Computed values

1. β-Si3N4 (P63/m), Re on Si's site, charge 0, spin 1/2, about Cs symmetry, nucleus: Si with 4 N at 1.71 to 1.75 Å, 2.98 Å from the atom with the most spin, mean of 2 alike: PBEsol on HSE06 geometries spin density integrated over the atom's Voronoi cell 0.005 electrons
2. splitting of surface-bound SiFN(CH<sub>3</sub>)<sub>2</sub> into surface-bound SiN(CH<sub>3</sub>)<sub>2</sub> and one fluorine adatom on the silicon/titanium-terminated (131) face of C54 TiSi<sub>2</sub> (a-axis shortest, c-axis longest): harmonic transition-state theory on r2SCAN+rVV10//rev-vdW-DF2 (remark: the same calculation in rev-vdW-DF2 missed its lab check on barriers) log10(k<sub>f</sub>/s⁻¹) at 200 °C 11.0, log10(k<sub>f</sub>/s⁻¹) at 300 °C 11.3, log10(k<sub>f</sub>/s⁻¹) at 400 °C 11.6, log10(k<sub>rev</sub>/s⁻¹) at 300 °C, per site at unit coverages 6.5
3. tetragonal Ta (P4<sub>2</sub>/mnm, tetragonal), C–vacancy complex, the lowest of the inequivalent Ta sites, C next to 7 Ta, host Ta displaced off the lattice sites, including the vacancy's formation, C taken from CH4 with release of H2: r²SCAN (remark: not checked against measurements) solution energy without ZPE correction 3.34 eV, E<sub>sol</sub> (with ZPE) 2.77 eV
4. amorphous ternary oxide containing indium and zinc in a mole ratio of 5 to 1, In atom (bonded to 5 O at 2.08 to 2.24 Å), quenched sample no. 5, free of defects: HSE06 on r2SCAN geometries (remark: such values missed their lab check, which had only other elements; a learned potential made the glass) ¹¹⁵In NQCC (C_Q) 211 MHz
5. bare GeO<sub>2</sub>(110) in the rutile structure, ordered monolayer of the carboxylic acid C13H26O2 (R-COOH → RCOO* + H*, R = dodecyl, H* on a surface anion), molecular coverage 2.8 nm⁻², 1 per periodic cell: rev-vdW-DF2 (remark: not checked against measurements; sensitive to the slab's thickness) energy change per molecule on reaction of the gas with the uncoated surface (negative if energy is released) -2.84 eV, reaction energy per unit area relative to the uncoated surface and gas-phase molecules (negative = favorable) -8.0 eV/nm²
6. α-Al<sub>2</sub>O<sub>3</sub>, Tc<sub>Al</sub> center, lowest-energy configuration for each charge state: r²SCAN (remark: the supercell may bias an open shell's anisotropy; not checked against measurements) dE_f/dε for biaxial strain in the (001) plane, tension positive, q = 0 -197 meV/%, strain derivative of the defect formation energy for uniaxial stress along [100] (tensile strain positive), charge state 0, minimum over defect orientations -78 meV/%, highest slope of formation energy vs. tensile strain among defect orientations, uniaxial stress along [100], charge 0 -60 meV/%
7. a free-standing (111) film of 5 cation layers cut from monoclinic (P21/c) Hf0.5Zr0.5O2, Hf and Zr in alternate planes, with 4 HF taken up on each face per 49 Å² cell: r2SCAN+rVV10 (remark: not checked against measurements; sensitive to the arrangement of H; the k-mesh can miss a band edge) electron affinity from the bulk CBM at the surface with the lower vacuum level 3.57 eV
8. initially clean InP(110) after adsorption of 1.4 Br atoms per nm², 1.47 nm^2 surface supercell: r2SCAN+rVV10 pre-modification mean Bader charge of surface In that becomes bonded to 1 added Br 0.87 e, average Bader charge on surface In atoms with 1 added Br, after surface modification 1.07 e, average initial length of the In–P back bonds left unbroken by the modification, for surface In atoms that bond to 1 added Br 2.512 Å, average backbond length to P after the modification for surface In bound to 1 of the added Br (intact backbonds only) 2.578 Å
9. adsorbate-free GaAs(110), reaction H2S → SH* + H* (dissociative adsorption), periodic surface cell, 1.35 nm²: r2SCAN+rVV10 (remark: this method missed its lab check on barriers) forward reaction barrier from the adsorbed state 0.98 eV, transition-state energy relative to the separated reactants 0.12 eV, ΔE‡_rev 1.07 eV
10. reaction Mo(CH2CHCH2)Cp(CO)2* → Mo(CH2CHCH)Cp(CO)2* + H* on Mo(110) precovered with 4.6 O per nm², cell cross-section 1.75 nm^2: RPBE//rev-vdW-DF2 (remark: any barrier to entering the layer is left out) transition-state energy relative to the gas-phase reactant -1.20 eV
11. HCHO/D0_23-ZrAl<sub>3</sub>(110) (Al-terminated): r2SCAN+rVV10//rev-vdW-DF2 (remark: the same calculation in rev-vdW-DF2 missed its lab check on binding energies) free energy of adsorption with harmonic vibrational contributions at 200 °C and 10 Pa -0.70 eV, free energy of adsorption with harmonic vibrational contributions at 300 °C and 10 Pa -0.46 eV, free energy of adsorption with harmonic vibrational contributions at 400 °C and 10 Pa -0.21 eV
12. surface reaction NH<sub>3</sub>(ads) → NH<sub>2</sub>(ads) + H(ads) on Cp-covered Rh(211) (1.7 Cp nm⁻²), cell cross-section 1.78 nm^2: harmonic transition-state theory on rev-vdW-DF2 (remark: this method missed its lab check on clean surfaces' barriers; the search may have missed a lower arrangement of the layer; any barrier to entering the layer is left out) decadic logarithm of the reactive sticking coefficient at 300 °C in the absence of blocking by the layer -0.8
13. amorphous In-Ga-Zn oxide (In:Ga:Zn = 5:1:3), Zn atom (bonded to 4 O at 1.89 to 2.12 Å), defect-free, quenched sample 5: HSE06 on r2SCAN geometries (remark: such values missed their lab check; a learned potential made the glass; the sign means little, as η is near 1) electric quadrupole interaction constant C_Q(⁶⁷Zn) -24.0 MHz
14. Si<sub>3</sub>H<sub>8</sub>* → SiH<sub>3</sub>SiH<sub>2</sub>SiH<sub>2</sub>* + H* on Co/Si-terminated CoSi(100) with 3.4 preadsorbed CO per nm², cell cross-section 1.17 nm^2: harmonic transition-state theory on r2SCAN+rVV10//rev-vdW-DF2 (remark: the same calculation in rev-vdW-DF2 missed its lab check on clean surfaces' barriers; it may split as it lands; the slab's lower magnetic state isn't used) log10(k<sub>f</sub>/s⁻¹) at 200 °C 11.7, log10(k<sub>f</sub>/s⁻¹) at 300 °C 12.1, log10(k<sub>f</sub>/s⁻¹) at 400 °C 12.4
15. wurtzite ZnO(10-10) hydroxylated to 3.0 terminal and 3.0 bridging OH plus 3.0 adsorbed H<sub>2</sub>O per nm², N atom (in C8H25HfN4; bonded to H, 2 C and Hf; donating an H bond to O) of reacted Hf(NMe2)4 (turned into C8H25HfN4 (with H from the slab, on O)), coverage 0.75 × 10¹⁴ cm⁻²: r2SCAN ΔSCF on r2SCAN+rVV10 geometries (remark: not checked against measurements; other products may be lower) N 1s CLS vs. the N site with one Hf and 2 C as bonded neighbours in gas-phase TDMAHf 1.15 eV, initial-state component of the N 1s XPS chemical shift with respect to N bonded to 2 C and Hf in gaseous tetrakis(dimethylamido)hafnium 1.50 eV, final-state contribution to the N 1s binding energy shift relative to N bonded to 2 C and Hf in gas-phase Hf(NMe2)4 -0.35 eV
16. NH2NH adsorbed on Ir(211) precovered with 1.6 (MeCp) per nm², 1.82 nm² cell: rev-vdW-DF2 (remark: this method missed its lab check on clean surfaces; the clean surface's cell may differ in width) adsorption energy penalty vs. the clean surface (positive = weaker binding) 0.28 eV
17. Ge(111), with one H on each top Ge atom, etch step (*Ge)Ge(OH)3 + H2O(g) → *GeH + Ge(OH)4(g) (H2O breaking the last Ge-Ge back bond; once the site has reacted with 2 H2O), 1.25 nm² cell: r2SCAN+rVV10 (remark: may include the relief of strain in an etched pit) ZPE correction to the reaction energy (separated reactants → separated products) -0.04 eV
18. wurtzite AlN, Ir<sub>Al</sub> center, charge state +1, total spin 1/2, approximate point group C1: DD-PBE0 on HSE06 geometries summed spin population Σρ(Al) 0.07 electrons, summed spin population Σρ(Ir) 0.57 electrons, summed spin population Σρ(N) 0.36 electrons
19. amorphous ternary oxide containing gallium and zinc in a mole ratio of 5 to 1, O atom (bonded to 3 Ga; 2.51 Å from the defect) at an O vacancy with one H 2.8 Å away (charge -1; as H on metal; the missing O was bonded to 3 Ga; the metals nearest to the vacant site are Ga at 1.5 Å, Ga at 1.6 Å, Ga at 2.3 Å, Ga at 2.9 Å and Ga at 3.1 Å): r²SCAN (remark: not checked against measurements; a learned potential made the glass; metals trap two of the electrons; without the cell's charged background, about 0.2 eV higher per unit of positive charge; with the core hole its sign may differ) ΔE<sub>B</sub>(O 1s, initial state) with respect to the pristine-film O average -0.33 eV, change in the atom's initial-state O 1s binding energy on introducing the defect 0.19 eV
20. aqueous deprotonation step [Au(C<sub>3</sub>H<sub>3</sub>O<sub>4</sub>)(OH)]⁻ → [Au(C<sub>3</sub>H<sub>2</sub>O<sub>4</sub>)(OH)]²⁻ + H⁺, ligand, in any protonation state: malonate: r2SCAN-D4/SMD//B3LYP-D4 with 12 explicit outer waters (remark: the same calculation in ωB97M-V/SMD missed its lab check; the method's mean absolute error on like measurements is 2.6 log units) negative base-10 logarithm of the acid dissociation constant at 25 °C 1.2
21. rhenium adatom on tungsten (100): transition-state theory on PBEsol with r2SCAN+rVV10's prefactor (remark: the same calculation in r2SCAN+rVV10 missed its lab check on barriers) site-to-site jump frequency per path along the easiest direction at 25 °C 6.9e-30 s⁻¹, site-to-site jump frequency per path along the easiest direction at 100 °C 1.6e-21 s⁻¹, site-to-site jump frequency per path along the easiest direction at 250 °C 5.6e-12 s⁻¹, site-to-site jump frequency per path along the easiest direction at 400 °C 1.1e-06 s⁻¹
22. rearranged form of bare monoclinic HfO2(001), recoil ejection of Hf from the surface, kick 50° from the outward normal at a random open azimuth to the Hf atom, which has 5 Hf-O bonds to the surface and lies 0.92 Å below the highest atom, 1.06 nm² cell at 0 K, one trajectory after a recoil of 41.04 eV: r2SCAN molecular dynamics (remark: may be off, as the trajectory didn't conserve energy well) outgoing polar angle θ<sub>out</sub> of HfO<sub>2</sub> at the point of escape 78 °, lateral kinetic energy of HfO<sub>2</sub> as it clears the surface 12.77 eV, rotational and vibrational kinetic energy of HfO<sub>2</sub> on leaving the surface 1.64 eV, E<sub>k</sub>(slab) when the HfO<sub>2</sub> gets clear of the surface 6.15 eV, max atomic displacement (slab atoms, at the time of HfO<sub>2</sub> escape) 2.50 Å
23. Si–Si bond oxidation by H<sub>2</sub>O<sub>2</sub> in the presence of NH<sub>3</sub> in water (Si(SiH<sub>3</sub>)<sub>3</sub>-SiH<sub>3</sub> cluster model of Si), 1 mol dm⁻³ preassociated etchant, 3 further water molecules treated explicitly, oxidation in more than one elementary step: ωB97M-V/C-PCM//B3LYP-D4 (remark: this method missed its lab check) Gibbs free energy of the reactant complex relative to the separated reactants at 25 °C 36.1 kJ mol⁻¹, free energy of the intermediate before bond cleavage with respect to the isolated reactants at 25 °C 59.2 kJ mol⁻¹, relative Gibbs energy of TS2 at 25 °C (forming Si–O, breaking Si–Si and O–O, separated reactants = 0) 81.6 kJ mol⁻¹, ΔG<sub>PC</sub> relative to isolated reactants (T = 25 °C) -437.7 kJ mol⁻¹
24. single adatom of Ni at a step of type A (square microfacet) on Re(0001): transition-state theory on r2SCAN+rVV10 (remark: this method missed its lab check on barriers; the prefactor is assumed, and may be tenfold off) step-edge exchange rate per path for adatom descent at 25 °C 38 s⁻¹, step-edge exchange rate per path for adatom descent at 100 °C 6200 s⁻¹, step-edge exchange rate per path for adatom descent at 250 °C 2.1e+06 s⁻¹, step-edge exchange rate per path for adatom descent at 400 °C 5.2e+07 s⁻¹
25. the gas-phase protolysis WOCl4 + CH3CH2OH → WO(CH3CH2O)Cl3 + HCl: ωB97X-D3(BJ) newly formed W–O bond distance in product 1 1.83 Å, BO_Mayer(W–O) of the new bond in product 1 1.21, Hirshfeld partial charge on the W atom of the first product 0.72 e, new H–Cl bond length in the second product 1.28 Å, Mayer bond order of the new H-Cl bond in the second product 0.99
26. cubic Rh-Al compound RhAl (Pm-3m, cubic), Pt<sub>Al</sub> center: PBEsol on r2SCAN geometries (remark: not checked against measurements) dissolution energy of Pt with elemental bulk Pt and Al as reference states 2.21 eV
27. bare Si<sub>0.5</sub>Ge<sub>0.5</sub>(100) in the p(2×2) buckled-dimer reconstruction, C atom (bonded to 3 H and Si; one of 6 alike) of intact adsorbed SiMe3(NHSiMe3), coverage 0.82 × 10¹⁴ cm⁻²: HSE06 ΔSCF on r2SCAN+rVV10 geometries (remark: not checked against measurements; one random arrangement of the alloy) core-level C 1s binding-energy shift (relative to C bonded to 3 H and Si in gaseous SiMe3(NHSiMe3)) 0.11 eV
28. aqueous cleavage of the In-O bond of In(OH)2(H2O)-OZn(OH)(H2O)2 (a cluster model of an oxide of In, Ga, Zn or Sn, such as IGZO or ITO) by H2O2 (keeping its O-O bond), 3 extra explicit H2O, [etchant] = 1 M, incoming ligand coordinates to the metal first: r2SCAN-D4/SMD//B3LYP-D4 (remark: this method missed its lab check; the change with temperature is unreliable; the metal has fewer neighbors than in many solids, so may react far more easily than its film; the metal may hold too few waters; ωB97M-V's barriers on metals are below measured ones; forms with a further bridge, which can be much lower, were left out) log10 of the per-bond transition state theory rate in s⁻¹ at 80 °C in 1 M etchant 8.4
29. gallium vacancy near the interface of SiO<sub>2</sub> with the (1-100) surface of GaN, d = 6.3 Å from interface 1 into GaN, NN: 4 N: r²SCAN (remark: one site in one model; the defect moves or rebonds away from this site; the same calculation in HSE06 missed its lab check) U_eff = E(q+1) + E(q−1) − 2E(q) at q = +3 0.91 eV
30. monoclinic ZrO<sub>2</sub> (P2<sub>1</sub>/c, monoclinic), nearest-neighbor Y<sub>Zr</sub>–N<sub>O</sub> pair, charge +1, spin 1/2, on the O site with 3 Zr at a mean 2.09 Å, about C1 symmetry, nucleus: Zr with 7 O at 2.04 to 2.30 Å, 3.14 Å from the atom with the most spin: DD-PBE0 on HSE06 geometries (remark: the isotropic part lacks core polarization) ⁹¹Zr anisotropic hyperfine coupling constant b (A∥ = a + 2b) -2.93 MHz
31. non-crystalline In–Ga–Zn oxide with [In]:[Ga]:[Zn] = 1:3:6, O atom (bonded to 1 Ga and 3 Zn at 1.88 to 2.00 Å), quenched sample no. 5, free of defects: r²SCAN (remark: such values missed their lab check; a learned potential made the glass) nuclear quadrupole coupling constant C_Q of ¹⁷O -2.92 MHz, electric-field-gradient (EFG) asymmetry η 0.37
32. h-BN, nearest-neighbor C<sub>N</sub>–B<sub>N</sub> pair, at the measured lattice, charge 0, spin 1/2, about C1 symmetry, nucleus: C with 4 B at 1.50 to 1.87 Å, part of the defect, 1.87 Å from the atom with the most spin: HSE isotropic ¹³C hyperfine coupling constant 12.4 MHz, anisotropic ¹³C HFC A<sub>aniso</sub> (A∥ = A<sub>iso</sub> + 2A_aniso) 9.28 MHz, spin density integrated over the atom's Voronoi cell 0.076 electrons, N<sub>s</sub>↑ − N<sub>s</sub>↓ in the atom's PAW sphere 0.003 electrons, p-orbital spin population in the atom's PAW sphere 0.041 electrons